Computed values

CH3CH2C/TiSi(210) (Si termination, lattice parameters b < c < a) was studied in r2SCAN+rVV10//rev-vdW-DF2 (remark: the same calculation in rev-vdW-DF2 missed its lab check), where its formation energy (against CH4(g) and H2(g)) equals 2.47 eV.